Simulation summary

With LDA, we obtain for K2Na2H4SeS3 in No. 8 a hole mass (harmonic mean over directions) of 0.809 m_e.

With PBE, we obtain for Ga3ScO6 in No. 8 (-1.2% biaxial strain in the (001) plane) (remark: doubtful) a hole mass (harmonic mean over directions) of 3.981 m_e.

Calculations on a two-dimensional structure of indium(II) selenide with PBEsol+D3(BJ) yield a hole mass (harmonic mean over directions) of 6.733 m_e.

With PBE, we obtain for SrCaSn2O6 in No. 123 (remark: doubtful) a hole mass (harmonic mean over directions) of 1.051 m_e.

Calculations on MgCd3ZnTe5 in Cm with PBEsol yield a hole mass (harmonic mean over directions) of 0.206 m_e.

With mBJ, we obtain for Mg2GeSnO6 in No. 146 a hole mass (harmonic mean over directions) of 2.224 m_e.

With r2SCAN, we obtain for Ba2SnTiO6 in P4mm (remark: doubtful) a hole mass (harmonic mean over directions) of 1.158 m_e.

With revPBE+D3(BJ), we obtain for NaP2BiSe6 in No. 4 (-0.5% biaxial strain in the (001) plane) a hole mass (harmonic mean over directions) of 1.509 m_e.

With PBEsol, we obtain for BeZn3S4 in No. 156 a hole mass (harmonic mean over directions) of 0.489 m_e.

Calculations on BaMgOSe in No. 6 with PBE (remark: doubtful) yield a hole mass (harmonic mean over directions) of 0.775 m_e.

Calculations on orthorhombic tridymite (silicon dioxide) in No. 20 (+1.5% uniaxial strain along [010]) with PBEsol (remark: doubtful) yield a hole mass (harmonic mean over directions) of 2.591 m_e.

Calculations on SnSi3C4 in No. 215 (+0.8% uniaxial strain along [111]) with PBE yield a hole mass (harmonic mean over directions) of 0.613 m_e, an energy relative to the unstrained cell of 0.970 meV/atom and a uniaxial stress, positive in tension of 3.279 GPa.

Calculations on BaPbSn2O6 in No. 25 with PBEsol (remark: doubtful) yield a hole mass (harmonic mean over directions) of 1.351 m_e.

With r²SCAN+rVV10, we obtain for GeBi2S2Te2 in No. 160 a hole mass (harmonic mean over directions) of 1.406 m_e.

Calculations on a two-dimensional structure of bismuth(III) telluride with SCAN (remark: doubtful) yield a hole mass (harmonic mean over directions) of 0.356 m_e.

With PBEsol, we obtain for Pb2HfTiO6 in No. 160 a hole mass (harmonic mean over directions) of 0.621 m_e.